Calculated properties

Within r2SCAN meta-GGA, a neutral Ir-on-Al antisite (8-fold site) in Ru2IrNiAl4 in R-3m (32-atom cell) is found to have a DOS near E$_F$ (about ±0.4 eV) of 0.319 states/eV per atom.
GeS2 in P42/nmc was studied in r2SCAN+D3(BJ), where its absorption edge at α = 10 μm⁻¹ equals 3.797 eV, its reflectance at 589 nm equals 21.25 % and its optical constant n at 589 nm equals 2.710. In the lab, GeS2 (amorphous) shows a refractive index of 2.2 (at 589 nm).
Sn substituting for Si in Ti3SiN2 in P63/mmc (1 in 8) was studied in r2SCAN+D3(BJ)-ATM, where its DOS near E$_F$ (about ±0.4 eV) equals 0.383 states/eV per atom.
A (110)-oriented surface of orthorhombic WP (film thickness 8.4 Å) was studied in HSE06 hybrid DFT, where its DOS near E$_F$ (about ±0.2 eV) equals 0.389 states/eV per atom.
Within PET-OMat-S+D3(BJ) (machine-learned potential), AuPS$_2$ in Pm, #6 is found to have a Hill shear modulus of 15.97 GPa, a modulus of elasticity (Hill average) of 40.56 GPa and a Poisson's ratio (Hill) of 0.270.
Within HSE06 hybrid DFT, Bi on the Sb site ($\mathrm{Bi_{Sb}}$) in CdAlSbSe in R3m, #160 (site fraction 1/16) is found to have a substitution energy E$_{sub}$ of 0.51 eV.
Y on the Mg site ($\mathrm{Y_{Mg}}$) in α-Mg$_2$C$_3$ (site fraction 1/16) was studied in HSE06 hybrid DFT, where its calculated largest gap near E$_F$ equals 2.056 eV and its calculated E$_{gap}$ (HOMO-LUMO) equals 0.000 eV.
KAu$_2$AsO$_4$ in I-42m, #121 was studied in DFT (PBEsol), where its ΔH$_f$ equals -0.70 eV per atom.
Within DFT-LDA, a neutral F vacancy (site 3 of 5) in BaAgF5 in P-1 (28-atom cell, from the pure elements) (remark: doubtful: it includes the strain energy of another functional's geometry) is found to have an E$_{form}$ of 2.07 eV.
KNaCuS$_2$ in Cmc2$_1$, #36 was studied in r2SCAN meta-GGA, where its DOS near E$_F$ (about ±0.4 eV) equals 0.391 states/eV per atom.
Within PBEsol+SOC, Br substituting for S in UOS in P4/nmm (1 in 8) (remark: doubtful) is found to have a DOS near E$_F$ (about ±0.4 eV) of 1.617 states/eV per atom.
Within DFT (PBEsol), Ti2VSi2Ge in Cmmm is found to have a DOS near E$_F$ (about ±0.4 eV) of 0.673 states/eV per atom.
GaPb$_5$STe$_5$ in P1, #1 (small pair separation) was studied in DFT (PBEsol) (remark: doubtful: the reference from which the result counts may be unsound), where its defect pairing energy (negative when pairing is favourable) equals -0.130 eV.
A (101)-oriented surface of RbSrSb in P4/nmm, #129 (film thickness 9.3 Å) was studied in rSCAN, where its electron affinity χ equals 1.66 eV.
Zr3Ge2 in P4/mbm was studied in HSE06 hybrid DFT, where its DOS near E$_F$ (about ±0.4 eV) equals 0.584 states/eV per atom.
Within DFT (PBEsol), Mo$_3$As in Pm-3n, #223 is found to have a ΔH$_f$ of -0.07 eV per atom.
A (0001)-oriented surface of SnNi$_2$Se$_3$ in P-3m1, #164 (film thickness 5.1 Å) was studied in DFT (PBEsol), where its calculated E$_{gap}$ equals 0.00 eV.
A (010)-oriented surface of TbSeO$_3$Cl in Pnma, #62 (film thickness 3.5 Å) was studied in HISS, where its electron affinity χ equals 1.75 eV.
A (110)-oriented surface of LaGa$_4$Al in Cmcm, #63 (film thickness 4.3 Å) was studied in HSE06 hybrid DFT (remark: doubtful: it includes the strain energy of another functional's geometry), where its specific surface energy equals 0.77 J/m^2.
Within HSE06 hybrid DFT, Bi on the Re site ($\mathrm{Bi_{Re}}$) in a sheet of ZrReSe$_4$ (site fraction 1/6) is found to have a DOS near E$_F$ (about ±0.4 eV) of 0.247 states/eV per atom.
The (010) surface of MgSn5Te6 in C2/m (19.8 Å film) was studied in HISS (remark: doubtful: it includes the strain energy of another functional's geometry), where its specific surface energy equals 0.29 J/m^2.
Within r2SCAN+SOC, a neutral Cu-on-Pd antisite ($\mathrm{Cu_{Pd}}$) in La$_5$PdCu$_2$ in Fmmm, #69 (32-atom supercell, elemental reference states) (remark: doubtful: it includes the strain energy of another functional's geometry) is found to have an E$_{form}$ of 1.44 eV.
Within r2SCAN meta-GGA, a (110)-oriented surface of Pt$_3$Zn$_2$ in P4/mmm, #123 (film thickness 7.9 Å) is found to have a vacuum work function of 4.99 eV.
Within DFT (PBEsol), Zr on the Ti site ($\mathrm{Zr_{Ti}}$) in TiMnCu$_4$In$_2$ in P4/mmm, #123 (site fraction 1/4) is found to have a substitution energy E$_{sub}$ of -0.25 eV.